Ca2Rh2Ga3Sn (Cm)
functional: r2SCAN
width of the hyperbolic frequency range: 0.00 eV
mean imaginary dielectric constant ε₂ due to interband transitions at wavelengths of 800 to 2500 nm: 28